Calculated properties

formula & symmetry & system & method & remark & result \\
\hline
rhodium silicide (Rh2Si) & #62 & r2SCAN-relaxed structure, b < a < c & r2SCAN+SOC & - & ballistic-limit conductance per cross-sectional area, current crossing the (111) plane 0.488 ×10¹⁵ S/m² \\
PdCd & P4/mmm & r2SCAN structure & hybrid DFT (HSE06) & - & ballistic-limit conductance per cross-sectional area, current crossing the (001) plane 0.809 ×10¹⁵ S/m²; ballistic-limit conductance per cross-sectional area, current crossing the (100) plane 0.602 ×10¹⁵ S/m²; ballistic-limit conductance per cross-sectional area, current crossing the (110) plane 0.511 ×10¹⁵ S/m²; ballistic-limit conductance per cross-sectional area, current crossing the (101) plane 0.634 ×10¹⁵ S/m²; ballistic-limit conductance per cross-sectional area, current crossing the (111) plane 0.610 ×10¹⁵ S/m² \\
ScNi2In & Fm-3m & - & RPBE & not checked against measurements & ballistic-limit conductance per cross-sectional area, current crossing the (001) plane 0.722 ×10¹⁵ S/m²; ballistic-limit conductance per cross-sectional area, current crossing the (110) plane 0.794 ×10¹⁵ S/m²; ballistic-limit conductance per cross-sectional area, current crossing the (111) plane 0.847 ×10¹⁵ S/m²; orientation-averaged ballistic conductance per unit area 0.790 ×10¹⁵ S/m² \\
ZrIr & Cmcm & r2SCAN structure, axes a < c < b & LAK & - & ballistic-limit conductance per cross-sectional area, current crossing the (001) plane 0.348 ×10¹⁵ S/m²; ballistic-limit conductance per cross-sectional area, current crossing the (100) plane 0.615 ×10¹⁵ S/m²; ballistic-limit conductance per cross-sectional area, current crossing the (010) plane 0.192 ×10¹⁵ S/m²; ballistic-limit conductance per cross-sectional area, current crossing the (110) plane 0.608 ×10¹⁵ S/m²; ballistic-limit conductance per cross-sectional area, current crossing the (101) plane 0.550 ×10¹⁵ S/m²; ballistic-limit conductance per cross-sectional area, current crossing the (011) plane 0.342 ×10¹⁵ S/m² \\
LuRuB4 & Pbam & r2SCAN structure, axes c < a < b & DFT (PBEsol) & - & ballistic-limit conductance per cross-sectional area, current crossing the (111) plane 0.272 ×10¹⁵ S/m² \\
nickel palladium telluride (NiPd2Te2) & #72 & r2SCAN-optimized geometry with lattice parameters c < a < b & hybrid DFT (HSE06) & - & ballistic-limit conductance per cross-sectional area, current crossing the (001) plane 0.410 ×10¹⁵ S/m²; ballistic-limit conductance per cross-sectional area, current crossing the (100) plane 0.399 ×10¹⁵ S/m²; ballistic-limit conductance per cross-sectional area, current crossing the (010) plane 0.448 ×10¹⁵ S/m²; ballistic-limit conductance per cross-sectional area, current crossing the (110) plane 0.429 ×10¹⁵ S/m²; ballistic-limit conductance per cross-sectional area, current crossing the (101) plane 0.410 ×10¹⁵ S/m²; ballistic-limit conductance per cross-sectional area, current crossing the (011) plane 0.426 ×10¹⁵ S/m² \\
β-brass (CuZn) & Pm-3m & r2SCAN structure & DFT (PBEsol) & - & ballistic-limit conductance per cross-sectional area, current crossing the (001) plane 1.05 ×10¹⁵ S/m²; ballistic-limit conductance per cross-sectional area, current crossing the (110) plane 1.03 ×10¹⁵ S/m²; ballistic-limit conductance per cross-sectional area, current crossing the (111) plane 1.10 ×10¹⁵ S/m² \\
Zr5Sb3S & #193 & crystal structure from r2SCAN & hybrid DFT (HSE06) & - & ballistic-limit conductance per cross-sectional area, current crossing the (0001) plane 0.377 ×10¹⁵ S/m²; ballistic-limit conductance per cross-sectional area, current crossing the (10-10) plane 0.233 ×10¹⁵ S/m²; ballistic-limit conductance per cross-sectional area, current crossing the (11-20) plane 0.235 ×10¹⁵ S/m²; ballistic-limit conductance per cross-sectional area, current crossing the (10-11) plane 0.343 ×10¹⁵ S/m² \\
MnP-type zirconium monotelluride & - & relaxed using the r2SCAN functional, b the shortest axis and a the longest & LAK & - & ballistic-limit conductance per cross-sectional area, current crossing the (001) plane 0.140 ×10¹⁵ S/m²; ballistic-limit conductance per cross-sectional area, current crossing the (100) plane 0.180 ×10¹⁵ S/m²; ballistic-limit conductance per cross-sectional area, current crossing the (010) plane 0.197 ×10¹⁵ S/m²; ballistic-limit conductance per cross-sectional area, current crossing the (110) plane 0.198 ×10¹⁵ S/m²; ballistic-limit conductance per cross-sectional area, current crossing the (101) plane 0.157 ×10¹⁵ S/m²; ballistic-limit conductance per cross-sectional area, current crossing the (011) plane 0.188 ×10¹⁵ S/m² \\
rhodium gallium arsenide (Rh5Ga2As) & #55 & r2SCAN-optimized geometry with lattice parameters c < a < b & DFT (r2SCAN) & - & ballistic-limit conductance per cross-sectional area, current crossing the (001) plane 0.491 ×10¹⁵ S/m²; ballistic-limit conductance per cross-sectional area, current crossing the (100) plane 0.411 ×10¹⁵ S/m²; ballistic-limit conductance per cross-sectional area, current crossing the (010) plane 0.381 ×10¹⁵ S/m²; ballistic-limit conductance per cross-sectional area, current crossing the (110) plane 0.404 ×10¹⁵ S/m²; ballistic-limit conductance per cross-sectional area, current crossing the (101) plane 0.453 ×10¹⁵ S/m²; ballistic-limit conductance per cross-sectional area, current crossing the (011) plane 0.476 ×10¹⁵ S/m² \\
yttrium germanide (Y3Ge4) & #63 & r2SCAN-relaxed structure, a < b < c & LAK & - & ballistic-limit conductance per cross-sectional area, current crossing the (111) plane 0.283 ×10¹⁵ S/m² \\
cubic Laves phase Al2La & Fd-3m & - & DFT (r2SCAN) & not checked against measurements & ballistic-limit conductance per cross-sectional area, current crossing the (001) plane 0.454 ×10¹⁵ S/m²; ballistic-limit conductance per cross-sectional area, current crossing the (110) plane 0.448 ×10¹⁵ S/m²; ballistic-limit conductance per cross-sectional area, current crossing the (111) plane 0.454 ×10¹⁵ S/m²; orientation-averaged ballistic conductance per unit area 0.454 ×10¹⁵ S/m² \\
famatinite (Cu3SbS4) & - & crystal structure from r2SCAN & LAK & its Fermi surface is small, so slight doping could change this greatly; it has a gap, or nearly one, in some functional, so may be no metal & ballistic-limit conductance per cross-sectional area, current crossing the (001) plane 0.0269 ×10¹⁵ S/m²; ballistic-limit conductance per cross-sectional area, current crossing the (100) plane 0.0308 ×10¹⁵ S/m²; ballistic-limit conductance per cross-sectional area, current crossing the (110) plane 0.0314 ×10¹⁵ S/m²; ballistic-limit conductance per cross-sectional area, current crossing the (101) plane 0.0303 ×10¹⁵ S/m²; ballistic-limit conductance per cross-sectional area, current crossing the (111) plane 0.0308 ×10¹⁵ S/m² \\
ScGe2 (scandium digermanide) & #63 & r2SCAN-optimized geometry with lattice parameters c < a < b & hybrid DFT (HSE06) & - & ballistic-limit conductance per cross-sectional area, current crossing the (001) plane 0.709 ×10¹⁵ S/m²; ballistic-limit conductance per cross-sectional area, current crossing the (100) plane 0.596 ×10¹⁵ S/m²; ballistic-limit conductance per cross-sectional area, current crossing the (010) plane 0.436 ×10¹⁵ S/m²; ballistic-limit conductance per cross-sectional area, current crossing the (110) plane 0.590 ×10¹⁵ S/m²; ballistic-limit conductance per cross-sectional area, current crossing the (101) plane 0.634 ×10¹⁵ S/m²; ballistic-limit conductance per cross-sectional area, current crossing the (011) plane 0.704 ×10¹⁵ S/m² \\
barium aluminum germanide (Ba7Al4Ge9) & #42 & r2SCAN-optimized geometry with lattice parameters c < a < b & hybrid DFT (HSE06) & - & ballistic-limit conductance per cross-sectional area, current crossing the (111) plane 0.143 ×10¹⁵ S/m² \\
nickel phosphide (Ni12P5) & #87 & crystal structure from r2SCAN & LAK & - & ballistic-limit conductance per cross-sectional area, current crossing the (001) plane 0.560 ×10¹⁵ S/m²; ballistic-limit conductance per cross-sectional area, current crossing the (100) plane 0.424 ×10¹⁵ S/m²; ballistic-limit conductance per cross-sectional area, current crossing the (110) plane 0.405 ×10¹⁵ S/m²; ballistic-limit conductance per cross-sectional area, current crossing the (101) plane 0.552 ×10¹⁵ S/m²; ballistic-limit conductance per cross-sectional area, current crossing the (111) plane 0.539 ×10¹⁵ S/m² \\
zirconium rhodium germanide (ZrRhGe) & #62 & r2SCAN-relaxed structure, b < a < c & r2SCAN+SOC & - & ballistic-limit conductance per cross-sectional area, current crossing the (001) plane 0.454 ×10¹⁵ S/m²; ballistic-limit conductance per cross-sectional area, current crossing the (100) plane 0.355 ×10¹⁵ S/m²; ballistic-limit conductance per cross-sectional area, current crossing the (010) plane 0.450 ×10¹⁵ S/m²; ballistic-limit conductance per cross-sectional area, current crossing the (110) plane 0.432 ×10¹⁵ S/m²; ballistic-limit conductance per cross-sectional area, current crossing the (101) plane 0.411 ×10¹⁵ S/m²; ballistic-limit conductance per cross-sectional area, current crossing the (011) plane 0.473 ×10¹⁵ S/m² \\
ScNiSn intermetallic & #189 & crystal structure from r2SCAN & DFT (r2SCAN) & - & ballistic-limit conductance per cross-sectional area, current crossing the (0001) plane 0.525 ×10¹⁵ S/m²; ballistic-limit conductance per cross-sectional area, current crossing the (10-10) plane 0.0896 ×10¹⁵ S/m²; ballistic-limit conductance per cross-sectional area, current crossing the (11-20) plane 0.0869 ×10¹⁵ S/m²; ballistic-limit conductance per cross-sectional area, current crossing the (10-11) plane 0.457 ×10¹⁵ S/m² \\
Ni2B & I4/mcm & r2SCAN structure & hybrid DFT (HSE06) & - & ballistic-limit conductance per cross-sectional area, current crossing the (001) plane 1.07 ×10¹⁵ S/m²; ballistic-limit conductance per cross-sectional area, current crossing the (100) plane 0.835 ×10¹⁵ S/m²; ballistic-limit conductance per cross-sectional area, current crossing the (110) plane 0.895 ×10¹⁵ S/m²; ballistic-limit conductance per cross-sectional area, current crossing the (101) plane 1.03 ×10¹⁵ S/m²; ballistic-limit conductance per cross-sectional area, current crossing the (111) plane 1.02 ×10¹⁵ S/m² \\
MgRuSn4 intermetallic & #140 & crystal structure from r2SCAN & hybrid DFT (HSE06) & - & ballistic-limit conductance per cross-sectional area, current crossing the (001) plane 0.236 ×10¹⁵ S/m²; ballistic-limit conductance per cross-sectional area, current crossing the (100) plane 0.0999 ×10¹⁵ S/m²; ballistic-limit conductance per cross-sectional area, current crossing the (110) plane 0.108 ×10¹⁵ S/m²; ballistic-limit conductance per cross-sectional area, current crossing the (101) plane 0.164 ×10¹⁵ S/m²; ballistic-limit conductance per cross-sectional area, current crossing the (111) plane 0.150 ×10¹⁵ S/m² \\
SrAg2 intermetallic & #74 & r2SCAN-relaxed structure, a < b < c & DFT (r2SCAN) & - & ballistic-limit conductance per cross-sectional area, current crossing the (111) plane 0.425 ×10¹⁵ S/m² \\
SrAg5 intermetallic & #191 & - & LAK & not checked against measurements & ballistic-limit conductance per cross-sectional area, current crossing the (0001) plane 0.787 ×10¹⁵ S/m²; ballistic-limit conductance per cross-sectional area, current crossing the (10-10) plane 0.547 ×10¹⁵ S/m²; ballistic-limit conductance per cross-sectional area, current crossing the (11-20) plane 0.561 ×10¹⁵ S/m²; ballistic-limit conductance per cross-sectional area, current crossing the (10-11) plane 0.724 ×10¹⁵ S/m²; orientation-averaged ballistic conductance per unit area 0.654 ×10¹⁵ S/m² \\
magnesium nickel phosphide (Mg2Ni3P) & #166 & - & hybrid DFT (HSE06) & not checked against measurements & ballistic-limit conductance per cross-sectional area, current crossing the (0001) plane 0.912 ×10¹⁵ S/m²; ballistic-limit conductance per cross-sectional area, current crossing the (10-10) plane 0.560 ×10¹⁵ S/m²; ballistic-limit conductance per cross-sectional area, current crossing the (11-20) plane 0.550 ×10¹⁵ S/m²; ballistic-limit conductance per cross-sectional area, current crossing the (10-11) plane 0.575 ×10¹⁵ S/m²; orientation-averaged ballistic conductance per unit area 0.685 ×10¹⁵ S/m² \\
yttrium osmium boride (YOsB4) & #55 & r2SCAN-optimized geometry with lattice parameters c < a < b & r2SCAN+SOC & - & ballistic-limit conductance per cross-sectional area, current crossing the (001) plane 0.204 ×10¹⁵ S/m²; ballistic-limit conductance per cross-sectional area, current crossing the (100) plane 0.258 ×10¹⁵ S/m²; ballistic-limit conductance per cross-sectional area, current crossing the (010) plane 0.237 ×10¹⁵ S/m²; ballistic-limit conductance per cross-sectional area, current crossing the (110) plane 0.255 ×10¹⁵ S/m²; ballistic-limit conductance per cross-sectional area, current crossing the (101) plane 0.230 ×10¹⁵ S/m²; ballistic-limit conductance per cross-sectional area, current crossing the (011) plane 0.212 ×10¹⁵ S/m² \\
Ti2AlN MAX phase & - & - & r2SCAN+SOC & not checked against measurements & ballistic-limit conductance per cross-sectional area, current crossing the (0001) plane 0.474 ×10¹⁵ S/m²; ballistic-limit conductance per cross-sectional area, current crossing the (10-10) plane 0.523 ×10¹⁵ S/m²; ballistic-limit conductance per cross-sectional area, current crossing the (11-20) plane 0.524 ×10¹⁵ S/m²; ballistic-limit conductance per cross-sectional area, current crossing the (10-11) plane 0.536 ×10¹⁵ S/m²; orientation-averaged ballistic conductance per unit area 0.542 ×10¹⁵ S/m² \\
Ti3Pt5 intermetallic & #72 & relaxed using the r2SCAN functional, a the shortest axis and b the longest & DFT (PBEsol) & - & ballistic-limit conductance per cross-sectional area, current crossing the (001) plane 0.362 ×10¹⁵ S/m²; ballistic-limit conductance per cross-sectional area, current crossing the (100) plane 0.410 ×10¹⁵ S/m²; ballistic-limit conductance per cross-sectional area, current crossing the (010) plane 0.285 ×10¹⁵ S/m²; ballistic-limit conductance per cross-sectional area, current crossing the (110) plane 0.392 ×10¹⁵ S/m²; ballistic-limit conductance per cross-sectional area, current crossing the (101) plane 0.397 ×10¹⁵ S/m²; ballistic-limit conductance per cross-sectional area, current crossing the (011) plane 0.347 ×10¹⁵ S/m² \\
SrZn11 intermetallic & #141 & crystal structure from r2SCAN & r2SCAN+SOC & - & ballistic-limit conductance per cross-sectional area, current crossing the (001) plane 0.273 ×10¹⁵ S/m²; ballistic-limit conductance per cross-sectional area, current crossing the (100) plane 0.317 ×10¹⁵ S/m²; ballistic-limit conductance per cross-sectional area, current crossing the (110) plane 0.311 ×10¹⁵ S/m²; ballistic-limit conductance per cross-sectional area, current crossing the (101) plane 0.300 ×10¹⁵ S/m²; ballistic-limit conductance per cross-sectional area, current crossing the (111) plane 0.309 ×10¹⁵ S/m² \\
La3HfSb5 & P63/mcm & r2SCAN structure & r2SCAN+SOC & without dispersion, so weakly bound layers or chains may lie too far apart & ballistic-limit conductance per cross-sectional area, current crossing the (0001) plane 0.259 ×10¹⁵ S/m²; ballistic-limit conductance per cross-sectional area, current crossing the (10-10) plane 0.0907 ×10¹⁵ S/m²; ballistic-limit conductance per cross-sectional area, current crossing the (11-20) plane 0.0941 ×10¹⁵ S/m²; ballistic-limit conductance per cross-sectional area, current crossing the (10-11) plane 0.227 ×10¹⁵ S/m² \\
lanthanum rhodium boride (LaRh3B2) & #191 & crystal structure from r2SCAN & DFT (PBEsol) & - & ballistic-limit conductance per cross-sectional area, current crossing the (0001) plane 1.08 ×10¹⁵ S/m²; ballistic-limit conductance per cross-sectional area, current crossing the (10-10) plane 0.427 ×10¹⁵ S/m²; ballistic-limit conductance per cross-sectional area, current crossing the (11-20) plane 0.430 ×10¹⁵ S/m²; ballistic-limit conductance per cross-sectional area, current crossing the (10-11) plane 0.940 ×10¹⁵ S/m² \\
Ti3Rh5 & Pbam & r2SCAN structure, axes c < a < b & r2SCAN+SOC & - & ballistic-limit conductance per cross-sectional area, current crossing the (001) plane 0.406 ×10¹⁵ S/m²; ballistic-limit conductance per cross-sectional area, current crossing the (100) plane 0.353 ×10¹⁵ S/m²; ballistic-limit conductance per cross-sectional area, current crossing the (010) plane 0.429 ×10¹⁵ S/m²; ballistic-limit conductance per cross-sectional area, current crossing the (110) plane 0.373 ×10¹⁵ S/m²; ballistic-limit conductance per cross-sectional area, current crossing the (101) plane 0.375 ×10¹⁵ S/m²; ballistic-limit conductance per cross-sectional area, current crossing the (011) plane 0.404 ×10¹⁵ S/m² \\
PdBi intermetallic & #194 & crystal structure from r2SCAN & LAK & - & ballistic-limit conductance per cross-sectional area, current crossing the (0001) plane 0.703 ×10¹⁵ S/m²; ballistic-limit conductance per cross-sectional area, current crossing the (10-10) plane 0.734 ×10¹⁵ S/m²; ballistic-limit conductance per cross-sectional area, current crossing the (11-20) plane 0.761 ×10¹⁵ S/m²; ballistic-limit conductance per cross-sectional area, current crossing the (10-11) plane 0.717 ×10¹⁵ S/m² \\
YPd5Al2 intermetallic & #139 & crystal structure from r2SCAN & r2SCAN+SOC & - & ballistic-limit conductance per cross-sectional area, current crossing the (001) plane 0.240 ×10¹⁵ S/m²; ballistic-limit conductance per cross-sectional area, current crossing the (100) plane 0.375 ×10¹⁵ S/m²; ballistic-limit conductance per cross-sectional area, current crossing the (110) plane 0.422 ×10¹⁵ S/m²; ballistic-limit conductance per cross-sectional area, current crossing the (101) plane 0.375 ×10¹⁵ S/m²; ballistic-limit conductance per cross-sectional area, current crossing the (111) plane 0.415 ×10¹⁵ S/m² \\